## R-3m KTbS2(10-14) on Cmc21 Mg2PN3(100)
r2SCAN+rVV10 results
work of separation (WoS): 0.79 J/m^2
shortest distance across the interface: 2.43 Å
interfacial dipole energy: 0.48 eV

## P-3m1 Ta2C(01-11) on P-62m Pd2Si(11-21)
r2SCAN+rVV10 results
work of separation (WoS): 3.53 J/m^2
shortest distance across the interface: 1.98 Å
work function difference (Ta2C minus Pd2Si): -0.50 eV

## MoS2(0001) [R3m] with a Bi3Se4(0001) [R-3m] overlayer
r2SCAN+rVV10 results
remark: this method failed a lab check: work of separation
work of separation (WoS): 0.27 J/m^2

## Pm-3m SrMg(110) on Pmc21 ScAlN2(010) [wurtzite (10-10)]
r2SCAN+rVV10 results
remark: this method failed a lab check: work of separation
work of separation (WoS): 1.44 J/m^2

## Ge(100) [Fd-3m] with an YZn(100) [Pm-3m] overlayer
r2SCAN+rVV10 results
remark: this method failed a lab check: work of separation
work of separation (WoS): 2.58 J/m^2

## Ni(111)–CaMoO4(001) interface
r2SCAN+rVV10 results
remark: this method failed a lab check: a work of adhesion's change between two substrates
interfacial cleavage energy: 0.92 J/m^2
interfacial work of adhesion (bounded above by 2γ of the metal): 0.92 J/m^2
contact angle θ: 129 °

## KH(100) [Fm-3m] with a SrTiO3(100) [Pm-3m] overlayer
r2SCAN+rVV10 results
work of separation (WoS): 1.78 J/m^2
shortest distance across the interface: 1.97 Å
interfacial dipole energy: 1.99 eV

## W5Si3(100) [I4/mcm] with a MoSi2(001) [I4/mmm] overlayer
r2SCAN+rVV10 results
work of separation (WoS): 2.79 J/m^2
shortest distance across the interface: 2.31 Å
work function difference (MoSi2 minus W5Si3): 0.20 eV